monoclinic FeCoSi2(20-1) (P21, #4) by r2SCAN -> work function 4.97 eV
La6Rh5 (P-31m), (11-21) surface by r2SCAN -> work function 2.82 eV
rhombohedral Fe8Ga(02-21) (R-3, #148) by r2SCAN -> work function 3.97 eV
YAu3 (Pmmn), (001) surface by r2SCAN -> work function 4.29 eV
tetragonal NaCu4Cd2Ga5(100) (P4/mbm, #127) by r2SCAN -> work function 3.88 eV
hexagonal ScHf(11-20) (P-6m2, #187) by r2SCAN -> work function 3.19 eV
cubic Rh2As(100) (Fm-3m, #225) by r²SCAN+rVV10 -> work function 4.87 eV
tetragonal LaHf2Ir2(105) (I4/mmm, #139) by r2SCAN -> work function 3.29 eV
orthorhombic SmNiSn(201) (Pnma, #62), no spin by r2SCAN -> work function 3.39 eV
BaRhPdInSn (P4/nmm), (201) surface by r2SCAN -> work function 3.24 eV
NbPtAl (Cmcm), (130) surface by r2SCAN -> work function 4.64 eV
tetragonal KPtGa6(203) (P4/nmm, #129) by r2SCAN -> work function 3.63 eV
MnFe3Ga (P21/m), (011) surface by r2SCAN -> work function 3.95 eV
orthorhombic ScPd7(100) (Cmmm, #65) by r2SCAN -> work function 4.86 eV
trigonal HfTiW2C4(10-12) (P-3m1, #164) by r2SCAN -> work function 4.81 eV
Hf10C6As5 (P-6m2), (0001) surface by r2SCAN -> work function 5.18 eV
tetragonal AcCuAs2(105) (I4/mmm, #139) by r²SCAN+rVV10 -> work function 3.93 eV
tetragonal Hf2Ni2InSb(110) (I-42d, #122), no spin by r2SCAN -> work function 4.09 eV
hexagonal Hf2Mo3N6(10-12) (P63/mcm, #193) by r2SCAN -> work function 3.67 eV
triclinic Ti16N17(301) (P-1, #2) by r²SCAN+rVV10 -> work function 2.98 eV
trigonal Co3Ir2Ga4Al2(01-14) (P-3m1, #164), no spin by PBEsol -> work function 4.76 eV
triclinic MoAs2S(001) (P-1, #2) by r2SCAN -> work function 4.65 eV
orthorhombic La2AcS4(023) (Cmcm, #63) by PBEsol -> work function 3.48 eV
orthorhombic HfCoGe(210) (Pnma, #62) by r2SCAN -> work function 4.36 eV